DFT results

crystal; system; method; remark; result
subsurface interstitial O under the Pd(111) surface; the most weakly bound atom of an adsorbed layer of 10.1 O atoms/nm² (6 per cell), with the others left on the surface, most stable site up to 2.15 Å deep; rev-vdW-DF2; "a host atom moved far off its site; metastable, as a structure with a displaced host atom lies lower"; "height of O above the clean surface's top atoms -0.49 Å; distance from O to the nearest Pd 1.94 Å; distance from O to the nearest other O of the layer 2.60 Å; Bader charge of O -0.72 e"
O absorbed interstitially beneath the Ru/Si mixed-terminated RuSi(110) surface (CsCl-type structure); O adlayer at 9.6 at./nm² (7 at./cell), most weakly held atom buried at its energetically preferred site 2.15–4.3 Å down, rest of the layer still on the surface; rev-vdW-DF2; "the layer reconstructs the surface, and other reconstructions may be lower; a whole plane shifted sideways, so it may depend on the slab's size"; "height of O above the clean surface's top atoms -2.97 Å; distance from O to the nearest Si 1.77 Å; distance from O to the nearest Ru 2.07 Å; distance from O to the nearest other O of the layer 4.57 Å; Bader charge of O -1.50 e"